Calculated properties

crystal  symmetry  system  method  remark  result
scandium trialuminide (Al3Sc)  Pm-3m, No. 221  La impurity, chemical potentials bounded by the elemental phases or spontaneous vacancy formation, competing compounds not considered  PBEsol on r2SCAN geometries  the same calculation in r2SCAN missed its lab check  equilibrium activation energy of diffusion by Al vacancies, from its most stable site (Al-rich) 5.96 eV; equilibrium activation energy of diffusion by Al vacancies, from its most stable site (Sc-rich) 2.80 eV
titanium trialuminide (TiAl3)  I4/mmm, No. 139  Mo impurity, chemical potentials bounded by the elemental phases or spontaneous vacancy formation, competing compounds not considered  RPBE on r2SCAN geometries  the same calculation in r2SCAN missed its lab check; this route is in doubt  equilibrium activation energy of diffusion by Al vacancies, from its most stable site (Ti-rich) 2.86 eV; equilibrium activation energy of diffusion by Al vacancies, from its most stable site (Al-rich) 5.45 eV
copper dialuminide (CuAl2)  I4/mcm, No. 140  Ti impurity, chemical potentials bounded by the elemental phases or spontaneous vacancy formation, competing compounds not considered  r2SCAN  this method missed its lab check  equilibrium activation energy of diffusion by Al vacancies, from its most stable site (Cu-rich) 1.74 eV; equilibrium activation energy of diffusion by Al vacancies, from its most stable site (Al-rich) 1.98 eV